Calculated properties

compound & symmetry & case & theory & remark & result \\
\hline
O8 Sr6 Ti1 & Fm$\bar{3}$m & conduction electrons & HSE06 + spin-orbit coupling & - & peak relaxation-time-normalized power factor at 300 K with S at least 100 μV K⁻¹ in absolute value 2.9 ×10¹⁰ W/(m K² s) \\
boron trisulfide & P2$_1$/c & conduction electrons & r²SCAN + spin-orbit coupling & - & max. power factor/τ (T = 300 K) 5.1 ×10¹⁰ W/(m K² s); max. power factor/τ (T = 600 K) 11 ×10¹⁰ W/(m K² s); max. power factor/τ (T = 900 K) 15 ×10¹⁰ W/(m K² s) \\
Sr3GeO & Pnma & holes & r²SCAN + spin-orbit coupling & The undoped crystal's own electrons and holes change the coefficient by 10 μV/K or more up to 10¹⁸ per cm³ at 600 K and up to 10¹⁹ at 900 K, and the second set's often at heavier doping and lower temperature too. Those values hang on the gap, and on giving electrons and holes the same relaxation time. r2SCAN usually makes a gap too narrow. HSE06 gives these bands a gap of 0.70 eV & max. power factor/τ (T = 900 K) 32 ×10¹⁰ W/(m K² s) \\
Ba3 C3 Co1 N3 & P6$_3$/m & conduction electrons & HSE06 + spin-orbit coupling & - & peak relaxation-time-normalized power factor at 300 K with S at least 100 μV K⁻¹ in absolute value 4.6 ×10¹⁰ W/(m K² s) \\
SrAg2V4O12 & P4/nbm & holes & HSE06 + spin-orbit coupling & The holes are so heavy that they may hop rather than move in bands, which the calculation assumes & max. power factor/τ (T = 300 K) 4.6 ×10¹⁰ W/(m K² s); max. power factor/τ (T = 600 K) 4.3 ×10¹⁰ W/(m K² s); max. power factor/τ (T = 900 K) 3.7 ×10¹⁰ W/(m K² s) \\
Bi4Te3Se3 & R3m & holes & HSE06 + spin-orbit coupling & - & max. power factor/τ (T = 300 K) 7.5 ×10¹⁰ W/(m K² s); max. power factor/τ (T = 600 K) 17 ×10¹⁰ W/(m K² s); max. power factor/τ (T = 900 K) 25 ×10¹⁰ W/(m K² s) \\
tantalum trisulphide & P2$_1$/m & hole transport & r²SCAN + spin-orbit coupling & The undoped crystal's own electrons and holes change the coefficient by 10 μV/K or more up to 10¹⁹ per cm³ at 300 K, up to 10²⁰ at 600 K and up to 10²⁰ at 900 K, and the second set's often at heavier doping and lower temperature too. Those values, of which some even have their sign reversed, hang on the gap, and on giving electrons and holes the same relaxation time. r2SCAN usually makes a gap too narrow. HSE06 gives these bands a gap of 0.49 eV & max. power factor/τ (T = 900 K) 29 ×10¹⁰ W/(m K² s) \\
Ge1 S7 Sb4 & P2$_1$/m & hole transport & HSE06 + spin-orbit coupling & - & peak relaxation-time-normalized power factor at 300 K with S at least 100 μV K⁻¹ in absolute value 5.7 ×10¹⁰ W/(m K² s) \\